AgAuF2 (R-3m) by DFT (r2SCAN) -> mean Bader atomic volume of silver 16.4 Å³, mean Bader atomic volume of gold 20.8 Å³, mean Bader atomic volume of fluorine 12.1 Å³
orthorhombic LuMnInSe3 (Cmcm, No. 63) by r2SCAN+rVV10 -> mean Bader atomic volume of lutetium 14.4 Å³, mean Bader atomic volume of manganese 13.5 Å³, mean Bader atomic volume of indium 28.1 Å³, mean Bader atomic volume of selenium 32.4 Å³
triclinic Sn2H3CPO3Cl2 (P-1, No. 2) by r2SCAN+rVV10 -> mean Bader atomic volume of tin 23.9 Å³, mean Bader atomic volume of hydrogen 6.0 Å³, mean Bader atomic volume of carbon 12.3 Å³, mean Bader atomic volume of phosphorus 3.4 Å³, mean Bader atomic volume of oxygen 15.4 Å³, mean Bader atomic volume of chlorine 31.3 Å³
ScMgRu (Cmcm) by DFT (r2SCAN) -> mean Bader atomic volume of scandium 11.2 Å³, mean Bader atomic volume of magnesium 7.5 Å³, mean Bader atomic volume of ruthenium 34.2 Å³
trigonal KSrYCl6 (P-31c, No. 163) by r2SCAN+rVV10 -> mean Bader atomic volume of potassium 21.9 Å³, mean Bader atomic volume of strontium 19.0 Å³, mean Bader atomic volume of yttrium 13.9 Å³, mean Bader atomic volume of chlorine 37.2 Å³
tetragonal europium arsenate (I41/amd, No. 141) by DFT (r2SCAN) -> mean Bader atomic volume of europium 14.4 Å³, mean Bader atomic volume of arsenic 7.7 Å³, mean Bader atomic volume of oxygen 15.1 Å³
cubic HfMoCo4 (F-43m, No. 216) by DFT (r2SCAN) -> mean Bader atomic volume of hafnium 12.8 Å³, mean Bader atomic volume of molybdenum 16.5 Å³, mean Bader atomic volume of cobalt 12.3 Å³
Rh3Pd2Pt3 (C2/m) by DFT (r2SCAN) -> mean Bader atomic volume of rhodium 13.9 Å³, mean Bader atomic volume of palladium 14.0 Å³, mean Bader atomic volume of platinum 15.9 Å³